low-density amorphous InGaZnO4 (5.53 g/cm³), O atom (bonded to 1 Ga and 2 Zn; 2.83 Å from the defect) at an O vacancy holding one H (charge +1; as H on metal; the missing O was bonded to 1 Ga and 2 Zn; nearest metals Zn at 2.1 Å, Ga at 2.2 Å, Zn at 2.5 Å, Zn at 3.3 Å and Ga at 3.8 Å) by HSE06 on r²SCAN geometries (remark: such values missed their lab check; a learned potential made the glass; includes a lasting rearrangement of the glass) -> ¹⁷O quadrupolar coupling constant C_Q 4.43 MHz